{"formula": "C2 I3 N2 Rb1", "sg": "Pmmn", "case": "selenium-on-iodine substitution (Se_I) (1-fold site), 1/12 substitution", "xc": "DFT-LDA", "remark": "doubtful: it includes the strain energy of another functional's geometry", "substitution energy [eV]": 1.38}
{"formula": "Sn1 Ti3", "sg": "Pm3̄m", "case": "molybdenum-on-tin substitution (Mo_Sn), 1/8 substitution", "xc": "DFT (PBEsol)", "substitution energy [eV]": 1.18}
{"formula": "ordered Hf₁.₅Zr₀.₅Rh", "sg": "P4mm", "case": "tungsten-on-zirconium substitution (W_Zr), 1/4 substitution", "xc": "rMS-RPBEl", "remark": "doubtful: it includes the strain energy of another functional's geometry", "substitution energy [eV]": 1.15}
{"formula": "C2 Mg1", "sg": "P4₂/mnm", "case": "titanium-on-magnesium substitution (Ti_Mg), 1/16 substitution", "xc": "PET-OMat-S (machine-learned potential)", "substitution energy [eV]": 0.28}
{"formula": "As3 Ga8 P3 Sb2", "sg": "Amm2", "case": "tin-on-gallium substitution (Sn_Ga) (next to 4 As), 1/16 substitution", "xc": "SevenNet-0 (machine-learned potential)", "substitution energy [eV]": 0.62}
{"formula": "D022 TiAl₃", "case": "palladium-on-aluminum substitution (Pd_Al) (site 2 of 2), 1/27 substitution", "xc": "hybrid DFT (HSE06)", "substitution energy [eV]": -0.26}
{"formula": "Al3 B2 Ga1 P6", "sg": "C2", "case": "arsenic-on-phosphorus substitution (As_P) (next to 2 Al and 2 B), 1/18 substitution", "xc": "hybrid DFT (HSE06)", "remark": "doubtful: it includes the strain energy of another functional's geometry", "substitution energy [eV]": 0.29}
{"formula": "rhombohedral Sb", "case": "substitutional magnesium (Mg_Sb), 1/32 substitution", "xc": "DFT (PBEsol)", "substitution energy [eV]": -0.02}
{"formula": "Os1 P4 Ru1", "sg": "P2/m", "case": "cobalt-on-ruthenium substitution (Co_Ru), 1/8 substitution", "xc": "rMS-RPBEl", "remark": "doubtful: it includes the strain energy of another functional's geometry", "substitution energy [eV]": 0.65}
{"formula": "Bi5 La6 Sb1", "sg": "C2/m", "case": "arsenic-on-bismuth substitution (As_Bi) (site 1 of 3), 1/15 substitution", "xc": "DFT (r2SCAN)", "substitution energy [eV]": -0.81}
{"formula": "Al4 Co1 Mn3", "sg": "P4/mmm", "case": "cadmium-on-aluminum substitution (Cd_Al) (12-fold site), 1/16 substitution", "xc": "DFT (r2SCAN)", "substitution energy [eV]": 1.33}
{"formula": "Ga2 Se2 Te1", "sg": "I4₁md", "case": "silver-on-gallium substitution (Ag_Ga), 1/12 substitution", "xc": "hybrid DFT (HSE06)", "remark": "doubtful: the cell isn't fully relaxed", "substitution energy [eV]": 2.87}
{"formula": "As1 Cd4 I1 Se2", "sg": "I4̄2m", "case": "antimony-on-selenium substitution (Sb_Se), 1/8 substitution", "xc": "DFT (PBEsol)", "substitution energy [eV]": 1.94}
{"formula": "Al1 Ba1 F1 O4 Sr2", "sg": "I4/mcm", "case": "indium-on-strontium substitution (In_Sr), 1/8 substitution", "xc": "DFT (PBEsol)", "substitution energy [eV]": 4.99}
{"formula": "K2 Nb1 O6 Sn1", "sg": "Fm3̄m", "case": "arsenic-on-tin substitution (As_Sn), 1/4 substitution", "xc": "DFT (r2SCAN)", "substitution energy [eV]": 0.58}
{"formula": "ordered BeSe₀.₂₅Te₀.₇₅", "sg": "P4̄m2", "case": "phosphorus-on-tellurium substitution (P_Te) (site 1 of 2), 1/24 substitution", "xc": "r²SCAN+rVV10", "remark": "doubtful: it includes the strain energy of another functional's geometry", "substitution energy [eV]": 1.04}
{"formula": "AgIn5", "sg": "I4/mcm", "case": "Pb substituting for In (9-fold site), 1 in 20", "xc": "DFT (PBEsol)", "remark": "doubtful", "substitution energy [eV]": 0.16}
{"formula": "Hf2 Pd1 Sb3", "sg": "P4̄m2", "case": "zinc-on-palladium substitution (Zn_Pd), 1/4 substitution", "xc": "DFT (PBEsol)", "substitution energy [eV]": 0.42}
{"formula": "Ba1 P1 Sb2", "sg": "C2/m", "case": "rubidium-on-barium substitution (Rb_Ba), 1/8 substitution", "xc": "GAM", "substitution energy [eV]": 0.96}
{"formula": "Mo2 Nb1 Ti1", "sg": "P4/mmm", "case": "iron-on-molybdenum substitution (Fe_Mo), 1/16 substitution", "xc": "AM05", "remark": "doubtful: it includes the strain energy of another functional's geometry", "substitution energy [eV]": -0.24}
{"formula": "Au1 La1 S2", "sg": "Pnnm", "case": "tellurium-on-sulfur substitution (Te_S), 1/16 substitution", "xc": "PET-MAD-S 1.6 (machine-learned potential)", "substitution energy [eV]": 1.13}
{"formula": "Ag2HgSiSe3Te", "sg": "Cm", "case": "Sb substituting for Se (site 2 of 2), 1 in 12", "xc": "r²SCAN+D4", "substitution energy [eV]": 1.32}
{"formula": "I1 Pd1 Te1", "sg": "P4₂/mmc", "case": "copper-on-palladium substitution (Cu_Pd), 1/8 substitution", "xc": "PET-OMat-S (machine-learned potential)", "substitution energy [eV]": 0.89}
{"formula": "pyrochlore Gd₂Ti₂O₇", "case": "hafnium-on-titanium substitution (Hf_Ti), 1/8 substitution", "xc": "hybrid DFT (HSE06)", "remark": "doubtful: it includes the strain energy of another functional's geometry", "substitution energy [eV]": -0.97}